Relaxed structures from a DFT study of Pd at the coincidence interface of Rh(111) with β-Si3N4(0001)

They can include metastable forms and reference structures, such as a clean host or a free molecule. Learned potentials proposed many of the starting structures, and made any amorphous part.

A periodic cell (N96PdRh124Si72), relaxed in r2SCAN with the first 67 atoms held:
293
Lattice="13.4368 0 0 -6.7184 11.6366 0 0 0 22.7301" pbc="T T T"
Rh 10.272 2.327 1.402
Rh 6.217 4.758 1.366
Rh -0.51 6.887 1.366
Rh 3.595 9.337 1.402
Rh -5.709 11.634 1.366
Rh -0.433 11.614 1.402
Rh -0.466 2.345 1.535
Rh 4.921 2.306 1.535
Rh 8.904 4.659 1.485
Rh 2.261 6.991 1.535
Rh -1.768 9.264 1.485
Rh 6.298 9.356 1.485
Rh 11.728 0.051 1.618
Rh 7.529 2.377 1.618
Rh 0.896 9.215 1.618
Rh 3.647 0.031 1.661
Rh 8.957 0.002 1.681
Rh 2.267 2.318 1.717
Rh -1.8 4.586 1.661
Rh 0.871 4.637 1.717
Rh 3.578 4.687 1.717
Rh -3.114 6.835 1.651
Rh 4.869 7.025 1.661
Rh 7.474 7.039 1.651
Rh -4.362 9.404 1.651
N 11.208 1.064 20.898
N 2.041 1.397 20.892
N 6.912 1.42 20.898
N 4.489 4.951 20.892
N 0.186 5.294 20.892
N 8.804 5.269 20.897
N -2.246 8.872 20.897
N 6.876 9.138 20.897
N 2.033 9.158 20.898
Si 5.164 1.6 20.961
Si -1.199 2.488 20.961
Si 9.484 3.67 20.998
Si -1.53 5.523 21.014
Si 5.545 6.323 21.014
Si 2.751 7.554 20.961
Si 5.152 9.348 20.998
Si -1.201 10.26 20.998
Si -4.018 11.432 21.014
N -2.229 3.908 21.07
N 4.496 7.736 21.07
N -2.269 11.634 21.07
N 2.239 3.881 22.198
N 8.957 0.002 22.286
Si 10.708 0.246 22.33
Si 7.87 1.396 22.33
Si 1.521 2.25 22.301
N -0.155 2.424 22.279
N 4.697 2.535 22.279
Si 4.01 4.075 22.301
Si 1.185 5.318 22.301
N 2.175 6.682 22.279
N -4.48 7.76 22.282
Si 1.574 10 22.33
N 9.006 2.753 22.417
Si 8.342 6.039 22.371
N 6.59 6.101 22.415
N -1.86 6.539 22.415
Si -2.683 8.087 22.371
Si 7.775 9.152 22.371
N 4.597 10.22 22.417
N -0.169 10.305 22.417
N -4.733 10.638 22.415
Rh 6.284 1.533 3.691
Rh 11.616 1.551 3.689
Rh 8.926 6.185 3.749
Rh -3.103 8.518 3.748
Rh 2.249 8.557 3.692
Rh 7.608 8.571 3.749
Rh 0.881 1.53 3.759
Rh 3.627 1.553 3.823
Rh 8.953 1.563 3.797
Rh -0.471 3.838 3.827
Rh 4.948 3.879 3.763
Rh 7.603 3.887 3.806
Rh 10.296 3.858 3.803
Rh -1.782 6.192 3.792
Rh 0.881 6.226 3.761
Rh 3.558 6.245 3.825
Rh 6.252 6.202 3.792
Rh -0.452 8.52 3.806
Rh 4.91 8.55 3.793
Rh -4.474 10.878 3.791
Rh -1.773 10.868 3.805
Rh 0.883 10.854 3.795
Rh 3.592 10.858 3.8
Rh 6.28 10.863 3.811
Rh 2.237 3.878 3.877
Rh 2.222 0.79 5.95
Rh 8.955 7.757 5.881
Rh 4.952 0.787 5.985
Rh 7.62 0.788 5.955
Rh 10.307 0.765 5.957
Rh 12.973 0.783 5.977
Rh 0.872 3.104 6.014
Rh 3.591 3.082 6.013
Rh 6.275 3.087 5.982
Rh 8.964 3.113 5.992
Rh 11.639 3.075 5.99
Rh -0.431 5.438 5.953
Rh 2.251 5.448 6.012
Rh 4.922 5.409 5.952
Rh 7.603 5.426 5.964
Rh 10.293 5.431 5.963
Rh -1.787 7.75 5.966
Rh 0.901 7.768 5.981
Rh 3.561 7.772 5.982
Rh 6.273 7.763 5.958
Rh -5.819 10.095 5.966
Rh -3.135 10.079 5.964
Rh -0.464 10.086 5.988
Rh 2.221 10.082 5.956
Rh 4.935 10.077 5.982
Rh 0.873 0.008 8.131
Rh 3.551 0.027 8.094
Rh 6.271 4.626 8.134
Rh -1.755 4.665 8.099
Rh 4.915 6.943 8.094
Rh -3.179 7.002 8.129
Rh -0.429 7 8.141
Rh 7.649 7.004 8.126
Rh -4.481 9.263 8.132
Rh 3.566 9.297 8.124
Rh 2.238 11.631 8.142
Rh 6.271 0.04 8.156
Rh 2.227 2.323 8.166
Rh 10.333 2.303 8.158
Rh 7.65 2.368 8.19
Rh 3.59 4.644 8.163
Rh 0.898 4.664 8.16
Rh 8.99 4.669 8.179
Rh -1.827 9.33 8.178
Rh 0.836 9.325 8.18
Rh 6.269 9.269 8.175
Rh 4.944 11.582 8.191
Rh -0.431 2.319 8.269
Rh 4.92 2.342 8.272
Rh 2.229 6.968 8.258
Rh 6.335 6.197 10.179
Rh -1.833 6.261 10.184
Rh -4.518 10.805 10.181
Rh 9.002 1.55 10.329
Rh 10.467 3.839 10.296
Rh 2.236 3.873 10.295
Rh 4.824 8.398 10.283
Rh 3.571 10.816 10.323
Rh 0.844 10.911 10.334
Rh -1.853 11.022 10.293
Rh 11.635 1.398 10.366
Rh 6.398 1.618 10.365
Pd 2.091 8.579 10.384
Rh 6.265 10.778 10.443
Rh 0.932 1.463 10.512
Rh 3.546 1.702 10.514
Rh -0.306 3.807 10.508
Rh 4.983 3.939 10.518
Rh 7.683 3.911 10.454
Rh 3.47 6.089 10.524
Rh 0.791 6.169 10.484
Rh 8.983 6.204 10.455
Rh 7.593 8.499 10.471
Rh -3.164 8.561 10.47
Rh -0.555 8.566 10.455
N 2.079 1.364 12.28
Si 9.308 3.694 12.329
N 4.493 4.997 12.278
N 0.142 5.269 12.281
N 8.637 5.28 12.287
Si -1.579 5.553 12.316
Si 5.605 6.346 12.313
N -2.162 8.719 12.285
N 6.97 9.272 12.288
Si 5.259 9.488 12.322
Si -1.127 10.102 12.329
Si -4.021 11.367 12.315
N 11.232 1.211 12.392
N 6.769 1.362 12.392
Si 5.079 1.56 12.369
Si -1.193 2.578 12.371
N 11.076 3.947 12.383
Si 2.839 7.505 12.383
N 4.605 7.825 12.375
N 2.178 9.07 12.423
N -2.24 11.499 12.383
N 8.957 0.004 13.625
N 2.238 3.879 13.586
Si 10.698 0.243 13.678
Si 7.876 1.387 13.679
Si 1.559 2.278 13.677
Si 3.964 4.091 13.678
Si 1.192 5.269 13.677
Si 8.235 6.169 13.711
N -4.476 7.759 13.663
Si -2.736 7.926 13.711
Si 7.944 9.179 13.713
Si 1.581 10.011 13.69
N -0.174 2.507 13.771
N 4.632 2.476 13.771
N 8.874 2.833 13.755
N -2.035 6.348 13.783
N 6.517 6.346 13.783
N 2.26 6.653 13.776
N -0.169 10.153 13.759
N 4.736 10.295 13.752
N -4.48 10.578 13.784
N 4.489 0.001 15.156
N 11.198 1.044 15.17
N 2.008 1.418 15.151
N 6.933 1.421 15.17
Si 5.192 1.615 15.187
Si -1.2 2.454 15.187
Si 9.434 3.687 15.177
N 11.191 3.87 15.155
N 4.486 4.911 15.15
N 0.223 5.31 15.151
N 8.726 5.298 15.162
Si -1.529 5.477 15.195
Si 5.507 6.345 15.193
Si 2.724 7.572 15.191
N 4.473 7.77 15.153
N -2.23 8.787 15.162
N 2.021 9.176 15.181
N 6.944 9.19 15.162
Si 5.194 9.383 15.175
Si -1.191 10.208 15.179
Si -3.979 11.454 15.194
N 8.957 0.002 16.596
Si 10.703 0.194 16.599
Si 7.917 1.418 16.6
Si 1.53 2.269 16.595
N -0.221 2.444 16.622
N 4.712 2.468 16.622
N 8.94 2.852 16.625
N 2.239 3.88 16.579
Si 3.988 4.072 16.595
Si 1.199 5.299 16.596
Si 8.247 6.15 16.607
N -2.005 6.343 16.633
N 6.493 6.325 16.633
N 2.225 6.728 16.625
N -4.479 7.759 16.604
Si -2.731 7.949 16.607
Si 7.919 9.178 16.607
Si 1.531 10.031 16.606
N -0.222 10.2 16.628
N 4.717 10.228 16.625
N -4.49 10.61 16.634
N 11.211 1.028 18.046
N 2 1.41 18.041
N 6.941 1.441 18.047
N 4.497 4.91 18.04
N 0.218 5.322 18.041
N 8.722 5.291 18.049
N -2.225 8.79 18.05
N 6.937 9.197 18.049
N 4.476 0 18.088
Si 5.187 1.61 18.063
Si -1.202 2.462 18.063
Si 9.45 3.689 18.074
N -2.241 3.882 18.087
Si -1.534 5.494 18.086
Si 5.522 6.341 18.086
Si 2.731 7.57 18.065
N 4.48 7.759 18.087
N 2 9.173 18.05
Si 5.186 9.368 18.073
Si -1.202 10.222 18.075
Si -3.992 11.443 18.086
N 8.957 0.002 19.51
Si 10.706 0.184 19.481
Si 7.925 1.425 19.481
Si 1.523 2.269 19.476
N -0.226 2.453 19.494
N 4.707 2.46 19.495
N 8.961 2.845 19.524
N 2.239 3.881 19.49
Si 3.992 4.067 19.476
Si 1.201 5.305 19.477
Si 8.257 6.146 19.493
N 6.508 6.319 19.533
N -2.008 6.359 19.533
N 2.235 6.728 19.495
N -4.48 7.759 19.514
Si -2.733 7.96 19.493
Si 7.909 9.172 19.493
Si 1.522 10.033 19.483
N -0.226 10.221 19.525
N 4.699 10.213 19.524
N -4.503 10.6 19.533

A slab (N96PdRh124Si72), relaxed in r2SCAN with the first 67 atoms held:
293
Lattice="13.4368 0 0 -6.7184 11.6366 0 0 0 34" pbc="T T F"
N 11.208 1.063 15.329
N 2.041 1.396 15.323
N 6.912 1.42 15.329
N 4.489 4.951 15.323
N 0.187 5.293 15.323
N 8.804 5.268 15.328
N -2.246 8.872 15.328
N 6.876 9.137 15.328
N 2.033 9.157 15.329
Si 5.164 1.599 15.392
Si -1.199 2.487 15.392
Si 9.484 3.669 15.429
Si -1.53 5.523 15.445
Si 5.546 6.323 15.445
Si 2.751 7.554 15.392
Si 5.152 9.348 15.429
Si -1.201 10.26 15.429
Si -4.018 11.432 15.445
N -2.229 3.907 15.501
N 4.496 7.736 15.501
N -2.269 11.634 15.501
N 2.239 3.88 16.629
N 8.957 0.001 16.717
Si 1.521 2.249 16.732
N -0.155 2.424 16.71
N 4.697 2.535 16.71
Si 4.01 4.074 16.732
Si 1.185 5.317 16.732
N 2.175 6.682 16.71
N -4.48 7.759 16.713
Si 10.708 0.245 16.761
Si 7.87 1.396 16.761
N 9.006 2.753 16.848
Si 8.342 6.039 16.802
N 6.59 6.101 16.846
N -1.86 6.539 16.846
Si -2.683 8.087 16.802
Si 7.775 9.151 16.802
Si 1.574 9.999 16.761
N 4.597 10.22 16.848
N -0.169 10.304 16.848
N -4.733 10.638 16.846
Rh 6.217 4.757 18.527
Rh -0.51 6.887 18.527
Rh -5.709 11.633 18.527
Rh 10.272 2.327 18.563
Rh 8.904 4.658 18.646
Rh -1.767 9.263 18.646
Rh 3.595 9.336 18.563
Rh 6.298 9.356 18.646
Rh -0.433 11.614 18.563
Rh -0.466 2.344 18.696
Rh 4.921 2.306 18.696
Rh 2.261 6.99 18.696
Rh 3.647 0.03 18.823
Rh 8.957 0.001 18.842
Rh 11.728 0.05 18.779
Rh 7.529 2.376 18.779
Rh -1.799 4.586 18.823
Rh -3.114 6.835 18.813
Rh 4.869 7.025 18.823
Rh 7.474 7.038 18.813
Rh 0.896 9.214 18.779
Rh -4.362 9.404 18.813
Rh 2.267 2.317 18.878
Rh 0.871 4.637 18.878
Rh 3.578 4.686 18.878
N 4.478 -0.001 6.502
N -2.242 3.881 6.502
N 4.48 7.76 6.502
N 11.189 1.04 6.701
N 2.023 1.425 6.703
N 6.942 1.415 6.701
N 4.473 4.921 6.703
N 0.22 5.294 6.703
N 8.74 5.308 6.708
N -2.248 8.797 6.708
N 2.022 9.186 6.701
N 6.943 9.172 6.708
Si 5.36 1.446 6.943
Si 12.007 2.394 6.944
Si 2.786 7.801 6.943
Si 2.787 0.04 6.952
Si 9.504 3.922 6.951
Si -1.36 5.326 6.952
Si 5.29 6.275 6.952
Si 5.361 9.204 6.95
Si -1.43 10.151 6.951
N 8.957 0.001 8.094
Si 10.698 0.184 8.064
Si 7.928 1.417 8.064
Si 1.528 2.28 8.065
N 2.239 3.88 8.095
Si 3.98 4.064 8.065
Si 1.209 5.296 8.065
Si 8.245 6.16 8.071
N -4.479 7.759 8.102
Si -2.739 7.942 8.071
Si 7.929 9.175 8.071
Si 1.527 10.039 8.064
N 4.666 2.42 8.159
N -0.239 2.508 8.159
N 9.008 2.833 8.166
N -2.054 6.299 8.169
N 6.48 6.388 8.17
N 2.289 6.712 8.159
N 4.666 10.178 8.166
N -0.239 10.266 8.166
N -4.428 10.59 8.17
N 4.478 0.001 9.572
N 11.225 0.994 9.583
N 1.965 1.418 9.584
N 6.963 1.469 9.583
Si 5.214 1.614 9.627
Si -1.211 2.436 9.627
Si 9.432 3.711 9.637
N -2.241 3.88 9.572
N 4.508 4.875 9.584
N 0.243 5.348 9.584
N 8.683 5.298 9.59
Si -1.506 5.494 9.64
Si 5.509 6.316 9.64
Si 2.713 7.59 9.627
N 4.479 7.759 9.572
N -2.211 8.753 9.59
N 1.964 9.177 9.583
N 6.963 9.226 9.59
Si 5.214 9.372 9.636
Si -1.211 10.194 9.637
Si -4.005 11.467 9.64
N 8.957 0.001 11.034
Si 10.702 0.186 11.025
Si 7.925 1.42 11.025
Si 1.527 2.274 11.025
N 2.239 3.88 11.037
Si 3.985 4.067 11.025
Si 1.204 5.299 11.025
Si 8.246 6.154 11.033
N -4.479 7.759 11.044
Si -2.734 7.946 11.033
Si 7.923 9.177 11.033
Si 1.526 10.034 11.025
N -0.227 2.454 11.051
N 4.707 2.458 11.051
N 8.956 2.85 11.064
N -2.012 6.339 11.068
N 6.493 6.332 11.067
N 2.236 6.729 11.05
N -0.228 10.213 11.064
N 4.707 10.215 11.064
N -4.483 10.606 11.068
N 4.475 -0.001 12.518
N 11.214 1.024 12.472
N 1.995 1.408 12.473
N 6.943 1.444 12.472
Si 5.189 1.607 12.495
Si -1.205 2.461 12.495
Si 9.451 3.693 12.513
N -2.24 3.884 12.518
N 4.502 4.905 12.473
N 0.22 5.327 12.473
N 8.72 5.291 12.48
Si -1.53 5.494 12.521
Si 5.521 6.337 12.521
Si 2.732 7.572 12.495
N 4.481 7.757 12.518
N -2.224 8.787 12.48
N 1.997 9.172 12.472
N 6.939 9.199 12.48
Si 5.189 9.364 12.513
Si -1.205 10.22 12.513
Si -3.993 11.446 12.521
N 8.957 0.001 13.94
Si 10.706 0.185 13.911
Si 7.924 1.424 13.911
Si 1.523 2.269 13.908
N -0.227 2.453 13.924
N 4.707 2.458 13.924
N 2.239 3.88 13.927
Si 3.992 4.066 13.908
Si 1.202 5.305 13.908
Si 8.258 6.146 13.924
N 2.236 6.729 13.924
N -4.48 7.759 13.948
Si -2.733 7.96 13.924
Si 7.91 9.171 13.924
Si 1.524 10.032 13.911
N 8.962 2.843 13.956
N 6.509 6.32 13.964
N -2.008 6.358 13.964
N -0.225 10.221 13.956
N 4.698 10.213 13.956
N -4.502 10.599 13.964
Rh 6.286 1.526 20.85
Rh 2.249 8.555 20.849
Rh 0.89 1.525 20.922
Rh 11.616 1.541 20.853
Rh 4.947 3.885 20.921
Rh 0.877 6.219 20.927
Rh 8.922 6.185 20.914
Rh -3.104 8.508 20.913
Rh 4.915 8.554 20.949
Rh 7.617 8.569 20.913
Rh 3.634 1.538 20.983
Rh 8.951 1.555 20.958
Rh -0.479 3.837 20.978
Rh 2.238 3.872 21.032
Rh 7.598 3.89 20.964
Rh 10.286 3.852 20.951
Rh -1.786 6.183 20.962
Rh 3.565 6.248 20.979
Rh 6.25 6.205 20.963
Rh -0.454 8.508 20.964
Rh 0.889 10.848 20.959
Rh -4.468 10.873 20.962
Rh -1.765 10.854 20.952
Rh 3.592 10.856 20.96
Rh 6.292 10.862 20.965
Rh -0.44 0.77 23.133
Rh 2.243 0.772 23.149
Rh 4.942 0.773 23.142
Rh 7.616 0.774 23.13
Rh 10.305 0.768 23.128
Rh 6.267 3.104 23.133
Rh 8.946 3.104 23.143
Rh 11.636 3.084 23.143
Rh -0.451 5.42 23.149
Rh 4.921 5.428 23.149
Rh 10.289 5.416 23.131
Rh 0.89 7.746 23.135
Rh 3.574 7.767 23.14
Rh 6.268 7.768 23.128
Rh 8.957 7.752 23.092
Rh -3.122 10.073 23.131
Rh -0.45 10.068 23.146
Rh 2.233 10.079 23.13
Rh 4.937 10.085 23.145
Rh 0.886 3.099 23.164
Rh 3.585 3.091 23.167
Rh 2.245 5.433 23.166
Rh 7.595 5.434 23.151
Rh -1.79 7.734 23.152
Rh -5.806 10.09 23.155
Rh -0.458 2.318 25.31
Rh 2.24 2.321 25.336
Rh 4.933 2.314 25.312
Rh 7.61 2.31 25.328
Rh 10.294 2.316 25.304
Rh -1.799 4.643 25.322
Rh 0.894 4.645 25.335
Rh 3.58 4.649 25.334
Rh 6.268 4.643 25.321
Rh 8.953 4.648 25.316
Rh -3.144 6.973 25.297
Rh -0.443 6.976 25.324
Rh 2.24 6.986 25.311
Rh 4.924 6.984 25.322
Rh 7.614 6.985 25.296
Rh -4.471 9.298 25.298
Rh -1.785 9.302 25.324
Rh 0.899 9.305 25.32
Rh 3.578 9.312 25.307
Rh 6.27 9.305 25.318
Rh -5.828 11.635 25.321
Rh -3.129 11.627 25.324
Rh -0.443 11.626 25.304
Rh 2.239 11.628 25.308
Rh 4.923 11.635 25.323
Rh 0.894 1.549 27.475
Rh 3.582 1.546 27.479
Rh 6.258 1.563 27.471
Rh 8.967 1.565 27.468
Rh 11.644 1.552 27.471
Rh -0.454 3.873 27.479
Rh 2.237 3.876 27.491
Rh 4.926 3.875 27.474
Rh 7.611 3.882 27.478
Rh 10.298 3.876 27.473
Rh -1.791 6.203 27.459
Rh 0.896 6.202 27.473
Rh 3.583 6.207 27.478
Rh 6.273 6.202 27.459
Rh 8.954 6.205 27.459
Rh -3.144 8.525 27.463
Rh -0.465 8.508 27.477
Rh 2.258 8.514 27.47
Rh 4.931 8.529 27.477
Rh 7.617 8.527 27.461
Rh -4.485 10.858 27.461
Rh -1.819 10.855 27.476
Rh 3.606 10.859 27.471
Rh 6.273 10.859 27.476
Pd 0.896 10.857 27.601

A slab (N96PdRh124Si72), relaxed in r2SCAN with the first 67 atoms held:
293
Lattice="13.4368 0 0 -6.7184 11.6366 0 0 0 34" pbc="T T F"
N 11.208 1.063 15.329
N 2.041 1.396 15.323
N 6.912 1.42 15.329
N 4.489 4.951 15.323
N 0.187 5.293 15.323
N 8.804 5.268 15.328
N -2.246 8.872 15.328
N 6.876 9.137 15.328
N 2.033 9.157 15.329
Si 5.164 1.599 15.392
Si -1.199 2.487 15.392
Si 9.484 3.669 15.429
Si -1.53 5.523 15.445
Si 5.546 6.323 15.445
Si 2.751 7.554 15.392
Si 5.152 9.348 15.429
Si -1.201 10.26 15.429
Si -4.018 11.432 15.445
N -2.229 3.907 15.501
N 4.496 7.736 15.501
N -2.269 11.634 15.501
N 2.239 3.88 16.629
N 8.957 0.001 16.717
Si 1.521 2.249 16.732
N -0.155 2.424 16.71
N 4.697 2.535 16.71
Si 4.01 4.074 16.732
Si 1.185 5.317 16.732
N 2.175 6.682 16.71
N -4.48 7.759 16.713
Si 10.708 0.245 16.761
Si 7.87 1.396 16.761
N 9.006 2.753 16.848
Si 8.342 6.039 16.802
N 6.59 6.101 16.846
N -1.86 6.539 16.846
Si -2.683 8.087 16.802
Si 7.775 9.151 16.802
Si 1.574 9.999 16.761
N 4.597 10.22 16.848
N -0.169 10.304 16.848
N -4.733 10.638 16.846
Rh 6.217 4.757 18.527
Rh -0.51 6.887 18.527
Rh -5.709 11.633 18.527
Rh 10.272 2.327 18.563
Rh 8.904 4.658 18.646
Rh -1.767 9.263 18.646
Rh 3.595 9.336 18.563
Rh 6.298 9.356 18.646
Rh -0.433 11.614 18.563
Rh -0.466 2.344 18.696
Rh 4.921 2.306 18.696
Rh 2.261 6.99 18.696
Rh 3.647 0.03 18.823
Rh 8.957 0.001 18.842
Rh 11.728 0.05 18.779
Rh 7.529 2.376 18.779
Rh -1.799 4.586 18.823
Rh -3.114 6.835 18.813
Rh 4.869 7.025 18.823
Rh 7.474 7.038 18.813
Rh 0.896 9.214 18.779
Rh -4.362 9.404 18.813
Rh 2.267 2.317 18.878
Rh 0.871 4.637 18.878
Rh 3.578 4.686 18.878
N 4.478 -0.001 6.502
N -2.242 3.881 6.502
N 4.48 7.76 6.502
N 11.189 1.04 6.701
N 2.023 1.425 6.703
N 6.942 1.415 6.701
N 4.473 4.921 6.703
N 0.22 5.295 6.703
N 8.74 5.308 6.708
N -2.248 8.797 6.708
N 2.022 9.186 6.701
N 6.943 9.173 6.708
Si 5.36 1.446 6.943
Si 12.006 2.394 6.944
Si 2.786 7.801 6.943
Si 2.787 0.04 6.952
Si 9.503 3.922 6.95
Si -1.36 5.326 6.952
Si 5.29 6.275 6.952
Si 5.361 9.205 6.95
Si -1.43 10.151 6.951
N 8.957 0.001 8.095
Si 10.698 0.184 8.064
Si 7.928 1.417 8.064
Si 1.528 2.28 8.065
N 2.239 3.88 8.096
Si 3.98 4.064 8.065
Si 1.209 5.296 8.065
Si 8.245 6.16 8.071
N -4.48 7.759 8.103
Si -2.739 7.942 8.071
Si 7.929 9.175 8.071
Si 1.527 10.039 8.064
N 4.665 2.42 8.159
N -0.239 2.508 8.159
N 9.008 2.833 8.166
N -2.054 6.299 8.169
N 6.48 6.388 8.169
N 2.289 6.712 8.159
N 4.666 10.178 8.166
N -0.239 10.266 8.166
N -4.429 10.59 8.17
N 4.478 0.001 9.572
N 11.225 0.994 9.583
N 1.965 1.418 9.584
N 6.963 1.469 9.583
Si 5.214 1.614 9.627
Si -1.211 2.437 9.627
Si 9.432 3.711 9.636
N -2.241 3.88 9.572
N 4.508 4.875 9.584
N 0.243 5.348 9.584
N 8.683 5.298 9.59
Si -1.506 5.494 9.64
Si 5.508 6.316 9.64
Si 2.713 7.59 9.627
N 4.479 7.759 9.572
N -2.211 8.753 9.59
N 1.964 9.177 9.583
N 6.962 9.226 9.59
Si 5.214 9.372 9.636
Si -1.211 10.194 9.636
Si -4.005 11.467 9.64
N 8.957 0.001 11.034
Si 10.702 0.186 11.025
Si 7.925 1.42 11.024
Si 1.527 2.274 11.025
N 2.239 3.88 11.038
Si 3.985 4.067 11.025
Si 1.204 5.299 11.025
Si 8.246 6.154 11.033
N -4.48 7.759 11.044
Si -2.735 7.946 11.033
Si 7.923 9.177 11.033
Si 1.526 10.035 11.025
N -0.227 2.454 11.051
N 4.707 2.458 11.051
N 8.956 2.85 11.063
N -2.012 6.339 11.067
N 6.493 6.332 11.067
N 2.236 6.729 11.05
N -0.228 10.213 11.064
N 4.707 10.215 11.064
N -4.483 10.606 11.067
N 4.475 -0.001 12.518
N 11.214 1.024 12.472
N 1.995 1.408 12.473
N 6.943 1.444 12.472
Si 5.189 1.607 12.495
Si -1.205 2.461 12.495
Si 9.451 3.693 12.513
N -2.24 3.884 12.518
N 4.501 4.905 12.473
N 0.22 5.327 12.473
N 8.72 5.291 12.48
Si -1.53 5.494 12.521
Si 5.521 6.337 12.521
Si 2.732 7.572 12.495
N 4.481 7.757 12.518
N -2.223 8.787 12.48
N 1.997 9.172 12.472
N 6.939 9.199 12.48
Si 5.189 9.364 12.513
Si -1.205 10.22 12.513
Si -3.993 11.446 12.521
N 8.957 0.001 13.941
Si 10.706 0.185 13.911
Si 7.924 1.424 13.911
Si 1.523 2.269 13.908
N -0.227 2.453 13.924
N 4.707 2.458 13.924
N 2.239 3.88 13.927
Si 3.992 4.066 13.908
Si 1.202 5.305 13.908
Si 8.258 6.146 13.924
N 2.235 6.729 13.924
N -4.48 7.759 13.948
Si -2.733 7.96 13.924
Si 7.91 9.171 13.924
Si 1.524 10.032 13.911
N 8.962 2.843 13.956
N 6.509 6.32 13.964
N -2.009 6.358 13.964
N -0.225 10.221 13.956
N 4.698 10.213 13.956
N -4.502 10.599 13.964
Rh 11.617 1.545 20.847
Rh 0.888 1.526 20.925
Rh 6.285 1.526 20.853
Rh 4.948 3.886 20.922
Rh 0.878 6.217 20.923
Rh 8.921 6.184 20.912
Rh -3.104 8.507 20.916
Rh 2.25 8.556 20.85
Rh 7.616 8.569 20.913
Rh -1.766 10.854 20.95
Rh 3.631 1.541 20.976
Rh 8.953 1.556 20.957
Rh -0.481 3.838 20.977
Rh 2.239 3.874 21.032
Rh 7.599 3.893 20.962
Rh 10.286 3.852 20.952
Rh -1.785 6.182 20.961
Rh 3.565 6.249 20.98
Rh 6.25 6.206 20.965
Rh -0.452 8.508 20.965
Rh 4.915 8.554 20.95
Rh 0.89 10.848 20.958
Rh -4.468 10.874 20.961
Rh 3.593 10.857 20.962
Rh 6.29 10.861 20.968
Rh -0.446 0.772 23.135
Rh 2.227 0.783 23.128
Rh 4.962 0.782 23.119
Rh 7.623 0.775 23.13
Rh 10.303 0.767 23.128
Rh 6.268 3.109 23.135
Rh 8.947 3.105 23.143
Rh 11.637 3.083 23.143
Rh -0.45 5.42 23.148
Rh 4.92 5.428 23.149
Rh 10.289 5.416 23.131
Rh 0.89 7.747 23.134
Rh 8.955 7.749 23.093
Rh 3.573 7.767 23.142
Rh 6.267 7.769 23.13
Rh -3.121 10.056 23.111
Rh -0.454 10.07 23.149
Rh 2.233 10.078 23.131
Rh 4.939 10.085 23.147
Rh 0.885 3.103 23.168
Rh 3.585 3.085 23.172
Rh 2.245 5.434 23.166
Rh 7.595 5.435 23.152
Rh -1.788 7.73 23.153
Rh -5.801 10.094 23.159
Rh 0.876 0 25.33
Rh -0.462 2.32 25.312
Rh 2.232 2.333 25.344
Rh 4.942 2.327 25.316
Rh 7.614 2.319 25.323
Rh 10.294 2.32 25.306
Rh -1.8 4.644 25.325
Rh 0.893 4.649 25.341
Rh 6.268 4.646 25.326
Rh 8.954 4.648 25.319
Rh 3.58 4.652 25.339
Rh -3.144 6.969 25.298
Rh -0.442 6.974 25.327
Rh 2.242 6.987 25.313
Rh 4.924 6.984 25.326
Rh 7.612 6.984 25.301
Rh -4.479 9.286 25.305
Rh -1.782 9.287 25.325
Rh 0.901 9.303 25.327
Rh 3.584 9.309 25.307
Rh 6.27 9.305 25.323
Pd -3.129 11.628 25.302
Rh -0.428 11.63 25.308
Rh 2.242 11.629 25.316
Rh 4.92 11.634 25.328
Rh 0.897 1.547 27.474
Rh 6.266 1.543 27.468
Rh 8.955 1.547 27.473
Rh 3.586 1.56 27.494
Rh 11.638 1.553 27.474
Rh -0.458 3.875 27.485
Rh 2.236 3.878 27.497
Rh 4.928 3.877 27.479
Rh 7.613 3.878 27.481
Rh 10.298 3.878 27.478
Rh -1.792 6.204 27.464
Rh 0.898 6.206 27.479
Rh 3.584 6.21 27.483
Rh 6.27 6.203 27.465
Rh 8.956 6.204 27.463
Rh -3.139 8.533 27.458
Rh -0.45 8.527 27.483
Rh 2.243 8.532 27.475
Rh 4.926 8.532 27.48
Rh 7.617 8.525 27.467
Rh -4.502 10.85 27.481
Rh -1.778 10.848 27.491
Rh 0.901 10.86 27.475
Rh 3.58 10.861 27.477
Rh 6.267 10.861 27.483
